DFT results

bond scission in C2H5* yielding C2H4* + H* on Al-terminated RuAl(100) after adsorption of an additional 9.3 Al atoms nm⁻², A = 1.07 nm² by RPBE//rev-vdW-DF2 (remark: not checked against measurements) => ΔE_r (each adsorbed species calculated separately) 0.71 eV
H-covered Si0.5Ge0.5(100) surface (2×1, 1 H on each dimer atom), etch step (*Ge)(*GeH)(*Si)SiH + F2(g) → (*GeH)(*Si)SiHF + *GeF (F2 breaking the Si-Ge back bond), initial coordination shell of Si: H at 1.49 Å, Si at 2.36 Å, two Ge at 2.40 and 2.45 Å, rupture of the 2.40 Å bond, supercell area 1.22 nm² by HSE06-D3(BJ)//r2SCAN+rVV10 (remark: not checked against measurements; one random arrangement of the alloy) => product energy minus the sum of the isolated reactant energies -6.08 eV
the reaction CH2* → CH* + H* on Si-terminated MnP-type RhSi(011) (axes b < a < c) by r2SCAN+rVV10//rev-vdW-DF2 (remark: not checked against measurements) => ΔE_r (each adsorbed species calculated separately) 0.74 eV
reaction HCl* → Cl* + H* on Al/Sc-terminated Al3Sc(111) precovered with 8.6 Cl per nm², A = 1.16 nm² by optB88-vdW//rev-vdW-DF2 (remark: not checked against measurements) => ΔE_r (each adsorbed species calculated separately) -1.40 eV
a-Al2O3 (7.2 OH/nm²), reaction O-H* + IiPr → O* and (IiPr·H)* (IiPr = 1,3-diisopropylimidazol-2-ylidene), supercell area of 2.22 nm² by HSE06-D3(BJ)//r2SCAN+rVV10 (remark: not checked against measurements; one patch of a glass that a learned potential made; the path is probably at a poor site; the slab has a lower form) => energy change of reaction from isolated reactants to adsorbed products -1.92 eV
the reaction RuH(PF3)3* → Ru(PF3)3* + H* on Ru/Si-terminated CsCl-type RuSi(110) by RPBE//rev-vdW-DF2 (remark: this method puts whole depositions too far uphill) => ΔE_r (each adsorbed species calculated separately) 0.11 eV
hydrogen-passivated Si(100)-2×1 surface with one hydrogen atom on each dimer atom, etch step (*O)2(*SiH)SiH + F2(g) → (*O)(*SiH)SiHF + *OF (F2 breaking the Si-O back bond; O inserted in two of its back bonds), in-plane cell area of 1.18 nm² by r2SCAN+rVV10 (remark: not checked against measurements) => product energy minus the sum of the isolated reactant energies -1.81 eV
reaction dmap* → CH3N(CH3)CH2C(CH3)O* + H* on Al/Ni-terminated NiAl(110), dmap: 1-dimethylamino-2-propoxide by rev-vdW-DF2 (remark: not checked against measurements) => ΔE_r (each adsorbed species calculated separately) 0.56 eV
the reaction acac* + CH3OH* → Hacac* + CH3O* on Mo(110), Hacac: acetylacetone (enol), acac: acetylacetonate by r2SCAN+rVV10//rev-vdW-DF2 (remark: not checked against measurements) => ΔE_r (each adsorbed species calculated separately) -0.41 eV
HCHO* → HCO* + H* on Ir(111) precovered with 3.9 CH/nm², A = 1.03 nm² by rev-vdW-DF2 (remark: not checked against measurements) => ΔE_r (each adsorbed species calculated separately) -0.57 eV
pristine Cu(111), reaction C5HF6O2* + H2 → Hhfac + H* at a full inhibitor layer of hexafluoroacetylacetone (enol) (bound by Hhfac → C5HO2F6* + ½ H2; 2.7 per nm²), supercell area of 1.48 nm² by rev-vdW-DF2//r2SCAN+rVV10 (remark: r2SCAN+rVV10 missed its lab check on layers' densities and losses) => energy change of reaction from isolated reactants to adsorbed products -0.41 eV, ΔE, separated reactants → separated products 0.22 eV, ΔE_r for non-interacting reactants going to non-interacting products, with the surface annealed 0.16 eV, desorption energy of the gaseous by-product 0.62 eV
the reaction Al(CH3)Cl2* → Al(CH3)Cl* + Cl* on Al/Co-terminated CoAl(110) by r2SCAN+rVV10//rev-vdW-DF2 (remark: this method puts whole depositions too far uphill; the slab's lower magnetic state isn't used) => ΔE_r (each adsorbed species calculated separately) -0.65 eV
TiNCl2* → TiCl2* + N* on TiN(100) (N/Ti-terminated) by rev-vdW-DF2 (remark: this method puts whole depositions too far uphill) => ΔE_r (each adsorbed species calculated separately) 2.67 eV
Al(N(CH3)2)(C2H5)(ad) dissociation to Al(C2H5)(ad) + N(CH3)2(ad) over Al3Ta(110) (Al termination) by RPBE//rev-vdW-DF2 (remark: this method puts whole depositions too far uphill) => ΔE_r (each adsorbed species calculated separately) 0.38 eV
dissociation of adsorbed CH3NC(CH3)NCH2 into adsorbed CH3NC(CH3)NCH and H on Ru(10-15) by rev-vdW-DF2 (remark: not checked against measurements) => ΔE_r (each adsorbed species calculated separately) -0.06 eV
reaction Ni(cyclo[CCHCHCHCH])(Cp)* → Ni(Cp)* + cyclo[CCHCHCHCH]* on Si-terminated NiSi2(111) by rev-vdW-DF2 (remark: this method puts whole depositions too far uphill) => ΔE_r (each adsorbed species calculated separately) -0.80 eV